Computed values

Q: What does DFT (PBEsol) give for Ti2Co4CuRh (space group P4/mmm) (at 7.5 GPa)?
A: The atomic volume is 11.3 Å³/atom.

Task: estimate the r2SCAN+rVV10 result for C₄H₁₂F₄O₂S₂Ge₂ (space group P1̄) (pressure: 4.5 GPa).
Answer: hole effective mass (harmonic mean over directions) 1.674 m0